With rev-vdW-DF2, we obtain for the dissociation of MoO((CH3)3CN)* into Mo((CH3)3CN)* and O* on the Mo(110) surface (remark: this method puts whole depositions too far uphill; a ligand is bound by another atom than usual; a bond is so stretched that an adsorbate may be little more than its pieces) a reaction energy with each species adsorbed separately of -0.10 eV.
With r²SCAN+rVV10//rev-vdW-DF2, we obtain for the reaction AlH2(acac)* → AlH(acac)* + H* on Al/Ir-terminated IrAl(110) (acac: acetylacetonate) (remark: this method puts whole depositions too far uphill; a bond is so stretched that an adsorbate may be little more than its pieces) a reaction energy with each species adsorbed separately of -0.13 eV.
With rev-vdW-DF2//r²SCAN+rVV10, we obtain for the reaction O-H* + MoCl5 → O-MoCl4* + HCl at a full inhibitor layer of (dimethylamino)trimethylsilane (bound by SiMe3(NMe2) + H* → SiC3H9* + C2H7N; 3.0 per nm²) on hydroxylated monoclinic ZrO2(-111), with 4.5 bridging OH per nm² (1.33 nm² cell) (remark: not checked against measurements; a surface atom is drawn up, over an unknown barrier; other bonds change too) an overall reaction energy, separated reactants to separated products of -0.17 eV.
Calculations on dissociation of adsorbed AlClI into AlCl* and I* on Al-terminated Al3Ti(110) with rev-vdW-DF2 (remark: this method puts whole depositions too far uphill) yield a reaction energy with each species adsorbed separately of 0.25 eV.
With RPBE//rev-vdW-DF2, we obtain for the reaction SiCl* → Cl* + Si* on Ru/Si-terminated CsCl-type RuSi(110) (remark: not checked against measurements) a reaction energy with each species adsorbed separately of 1.00 eV.
With optB88-vdW//rev-vdW-DF2, we obtain for the reaction CHC* → CH* + C* on Al/Sc-terminated Al3Sc(111) precovered with 13.8 N per nm² (1.16 nm² cell) (remark: not checked against measurements; the surface itself rearranges; the layer rearranges into a lower form than its reference; the layer rearranges into a higher form than its reference, and a lower one may exist; an adsorbed state may be short-lived; an adsorbed atom has sunk below the surface; the layer has a lower arrangement that the search missed; the layer is metastable) a reaction energy with each species adsorbed separately of 0.34 eV.
Calculations on the step in which adsorbed RhCl(PF3)2 and adsorbed AlI3 react to give adsorbed Rh(PF3)2 and adsorbed AlClI3 on Al/Rh-terminated RhAl(110) with RPBE//rev-vdW-DF2 (remark: this method puts whole depositions too far uphill) yield a reaction energy with each species adsorbed separately of -0.66 eV.
Calculations on the reaction aniline → NHPh* + H* (by N-H scission, with the H going to the surface's O) on Ru(0001) with O adatoms occupying 25% of the hcp hollow sites in a (2×2) array (A = 1.01 nm² per cell) with RPBE//r²SCAN+rVV10 (remark: not checked against measurements) yield a ΔE_rxn (separated reactants → adsorbed products) of 0.63 eV.
Calculations on the reaction OH* → H* + O* on Si-terminated tetragonal MoSi2(112) precovered with 7.3 O per nm² (in-plane cell area 1.24 nm²) with rev-vdW-DF2 (remark: not checked against measurements; the surface itself rearranges; the layer rearranges into a lower form than its reference; the layer has a lower arrangement that the search missed; may include a further rebuilding of the surface) yield a reaction energy with each species adsorbed separately of -1.13 eV.
Calculations on the etch step *WF2 + *F → WF3(g) (the W is an adatom, and takes F from the terrace) on W(110) with a terrace F density of 3.5 per nm² (surface area of 1.13 nm² per cell) with RPBE//r²SCAN+rVV10 (remark: not checked against measurements; the open-shell product is less sure) yield a ΔE_rxn including desorption of the products of 4.00 eV, a desorption energy of the volatile product of 3.13 eV and an energy to desorb the gaseous product from its lowest-energy adsorbed form found of 4.11 eV.
With rev-vdW-DF2//r²SCAN+rVV10, we obtain for the reaction HfI4 → HfI3* + I* on bare cubic TaN(100), distorted (1.54 nm² cell) (remark: not checked against measurements; a structure isn't fully relaxed; its electronic state is in doubt; the ideal slab's distortion is peculiar to this cell; the product is barely a minimum) a ΔE_rxn (separated reactants → adsorbed products) of -3.36 eV.
Calculations on the reaction SiCl2(g) → SiCl2* (addition to dangling bonds; the Si atom bridges the two sites) at two bonded surface atoms (bare Si and bare Si) on H/Si(110) surface, H-covered everywhere but the reaction site (A = 1.25 nm² per surface cell) with RPBE//r²SCAN+rVV10 (remark: not checked against measurements) yield an energy of reaction, from isolated reactants to product of -1.46 eV.
Calculations on the reaction Cu(dmap)* + H* → Cu* + Hdmap* on Al-terminated θ-CuAl2(001) (Hdmap: 1-dimethylamino-2-propanol, dmap: 1-dimethylamino-2-propoxide) with RPBE//rev-vdW-DF2 (remark: this method puts whole depositions too far uphill; the surface itself rearranges) yield a reaction energy with each species adsorbed separately of 1.03 eV.
With RPBE//rev-vdW-DF2, we obtain for the reaction Ni(cyclo[CCHCHCHCH])* → Ni* + cyclo[CCHCHCHCH]* on Ni/Si-terminated NiSi(111) (remark: this method puts whole depositions too far uphill) a reaction energy with each species adsorbed separately of 0.15 eV.
With r²SCAN+rVV10//rev-vdW-DF2, we obtain for Mo(NH3)Cl5* decomposition to Mo(NH3)Cl4* + Cl* over Mo/N-terminated β-Mo2N(001) (remark: this method puts whole depositions too far uphill; may include the slab's own magnetism) a reaction energy with each species adsorbed separately of -2.70 eV.
With RPBE//rev-vdW-DF2, we obtain for the reaction NH2N* → NHN* + H* on Ni(111) (remark: not checked against measurements) a reaction energy with each species adsorbed separately of 0.21 eV.